Calculated properties

| formula | space group | case | functional | mean atomic volume [A^3/atom] |
|---|---|---|---|---|
| Al3As2Sb | P3m1 | +1% equibiaxial strain in (0001) | LDA | 24.7 |